DFT results

Within r2SCAN, an O atom (bonded to 1 In and 3 Zn; 3.09 Å from the defect) at an O vacancy holding two H (charge +2; as one H on metal and a hydroxyl; the missing O was bonded to 2 In and 1 Zn; nearest metals In at 2.0 Å, In at 2.3 Å, Zn at 2.7 Å, Ga at 3.4 Å and Ga at 3.6 Å) in InGaZnO₄ (amorphous) (remark: not checked against measurements; a learned potential made the glass; the structure isn't a minimum in HSE06; without the cell's charged background, about 0.2 eV higher per unit of positive charge; with the core hole its sign may differ) is found to have an initial-state O 1s binding-energy shift (relative to its element's mean in the defect-free film) of 0.20 eV and an initial-state O 1s binding-energy shift (relative to the same atom without the defect) of 0.28 eV. Within r2SCAN, an O atom (bonded to 3 In and 1 Zn; 3.95 Å from the defect) at an O vacancy (charge 0; the missing O was bonded to 4 In; nearest metals In at 2.2 Å, In at 2.2 Å, In at 2.4 Å, In at 2.4 Å and In at 3.1 Å) in amorphous In-Ga-Zn oxide (In:Ga:Zn = 4:2:3) (remark: not checked against measurements; a learned potential made the glass; with the core hole its sign may differ) is found to have an initial-state O 1s binding-energy shift (relative to its element's mean in the defect-free film) of 0.43 eV and an initial-state O 1s binding-energy shift (relative to the same atom without the defect) of 0.23 eV. An O atom (bonded to 2 Ga and 1 Zn; 3.30 Å from the defect) at interstitial H (charge -1; as a hydroxyl; nearest metals Ga at 2.4 Å, Ga at 2.4 Å, In at 2.6 Å, In at 2.6 Å and Ga at 3.0 Å) in amorphous indium gallium zinc oxide with an atomic ratio of In:Ga:Zn = 1:3:2 was studied in r2SCAN (remark: not checked against measurements; a learned potential made the glass; it may ionize in a larger cell; metals trap two of the electrons, and in HSE06 such forms are almost never as stable as charge +1; without the cell's charged background, about 0.2 eV higher per unit of positive charge; with the core hole its sign may differ), where its initial-state O 1s binding-energy shift (relative to its element's mean in the defect-free film) equals -0.08 eV and its initial-state O 1s binding-energy shift (relative to the same atom without the defect) equals -0.08 eV. An O atom (bonded to 2 Ga and 2 Zn; 2.90 Å from the defect) at an O vacancy (charge 0; the missing O was bonded to 1 Ga and 2 Zn; nearest metals Ga at 1.6 Å, Zn at 1.6 Å, Zn at 2.8 Å, Zn at 3.0 Å and Zn at 3.3 Å) in amorphous indium gallium zinc oxide with an atomic ratio of In:Ga:Zn = 2:1:1 was studied in r2SCAN (remark: not checked against measurements; a learned potential made the glass; with the core hole its sign may differ), where its initial-state O 1s binding-energy shift (relative to its element's mean in the defect-free film) equals 0.72 eV and its initial-state O 1s binding-energy shift (relative to the same atom without the defect) equals -0.23 eV. An O atom (of a hydroxyl; neighbours Zn at 2.10 Å (which has 4 O), In at 2.19 Å (6 O), In at 2.19 Å (5 O); H at 0.995 Å; 0.99 Å from the defect) at interstitial H (charge -1; as a hydroxyl; nearest metals In at 2.6 Å, Zn at 2.7 Å, In at 2.7 Å, In at 2.7 Å and In at 2.8 Å) in amorphous In-Ga-Zn oxide (In:Ga:Zn = 2:1:2) was studied in r2SCAN (remark: not checked against measurements; a learned potential made the glass; it may ionize in a larger cell; metals trap two of the electrons, and in HSE06 such forms are almost never as stable as charge +1; includes a lasting rearrangement of the glass; without the cell's charged background, about 0.2 eV higher per unit of positive charge; with the core hole its sign may differ), where its initial-state O 1s binding-energy shift (relative to its element's mean in the defect-free film) equals 0.57 eV and its initial-state O 1s binding-energy shift (relative to the same atom without the defect) equals 1.39 eV. An O atom (neighbours Ga at 1.97 Å (which has 5 O), Zn at 2.01 Å (4 O), In at 2.06 Å (5 O), In at 2.27 Å (6 O); 3.12 Å from the defect) at interstitial H (charge -1; as H on metal; nearest metals Ga at 1.8 Å, In at 2.0 Å, Zn at 2.4 Å, In at 2.5 Å and Ga at 2.8 Å) in amorphous indium gallium zinc oxide with an atomic ratio of In:Ga:Zn = 3:2:1 was studied in r2SCAN (remark: not checked against measurements; a learned potential made the glass; usually not the lowest form at this charge; includes a lasting rearrangement of the glass; without the cell's charged background, about 0.2 eV higher per unit of positive charge; with the core hole its sign may differ), where its initial-state O 1s binding-energy shift (relative to its element's mean in the defect-free film) equals 0.76 eV and its initial-state O 1s binding-energy shift (relative to the same atom without the defect) equals 0.57 eV. Within r2SCAN, interstitial H (charge -1) in amorphous In-Ga-Zn oxide (In:Ga:Zn = 4:1:1) (remark: not checked against measurements; a learned potential made the glass; without the cell's charged background, about 0.2 eV higher per unit of positive charge; with the core hole its sign may differ; some sites aren't minima in HSE06; some sites include a lasting rearrangement of the glass; most sites probably have a lower form) is found to have an initial-state O 1s binding-energy shift (averaged over the O within 4 Å of the defect, relative to the same atoms without it, mean over 16 sites) of -0.08 eV, an initial-state O 1s binding-energy shift (averaged over the O within 4 Å of the defect, relative to the same atoms without it, lowest of 16 sites) of -0.22 eV and an initial-state O 1s binding-energy shift (averaged over the O within 4 Å of the defect, relative to the same atoms without it, highest of 16 sites) of 0.30 eV. Within r2SCAN, an O atom (bonded to 1 In and 3 Zn; 3.66 Å from the defect) at an O vacancy holding one H (charge +1; as H on metal; the missing O was bonded to 1 Ga and 2 Zn; nearest metals Zn at 1.9 Å, Ga at 1.9 Å, Zn at 2.3 Å, Zn at 3.5 Å and In at 3.6 Å) in amorphous In-Ga-Zn oxide (In:Ga:Zn = 1:1:4) (remark: not checked against measurements; a learned potential made the glass; without the cell's charged background, about 0.2 eV higher per unit of positive charge; with the core hole its sign may differ) is found to have an initial-state O 1s binding-energy shift (relative to its element's mean in the defect-free film) of -0.19 eV and an initial-state O 1s binding-energy shift (relative to the same atom without the defect) of 0.10 eV. Within r2SCAN, an O atom (bonded to 1 In and 2 Ga; to 2 In and 2 Ga without the defect; 3.92 Å from the defect) at an O vacancy (charge +2; the missing O was bonded to 1 In and 2 Ga; nearest metals Ga at 1.7 Å, Ga at 1.9 Å, In at 2.2 Å, In at 3.2 Å and Ga at 3.5 Å) in a-In-Ga-O (cation ratio In:Ga = 1:2) (remark: not checked against measurements; a learned potential made the glass; without the cell's charged background, about 0.2 eV higher per unit of positive charge; with the core hole its sign may differ) is found to have an initial-state O 1s binding-energy shift (relative to its element's mean in the defect-free film) of -0.17 eV and an initial-state O 1s binding-energy shift (relative to the same atom without the defect) of 0.22 eV. An O atom (bonded to 2 In and 1 Zn; 3.34 Å from the defect) at an O vacancy holding two H (charge +2; as one H on metal and a hydroxyl; the missing O was bonded to 4 In; nearest metals In at 2.1 Å, In at 2.2 Å, In at 2.7 Å, In at 3.1 Å and In at 3.5 Å) in a-In-Zn-O (cation ratio In:Zn = 2:1) was studied in r2SCAN (remark: not checked against measurements; a learned potential made the glass; without the cell's charged background, about 0.2 eV higher per unit of positive charge; with the core hole its sign may differ), where its initial-state O 1s binding-energy shift (relative to its element's mean in the defect-free film) equals -0.44 eV and its initial-state O 1s binding-energy shift (relative to the same atom without the defect) equals 0.27 eV.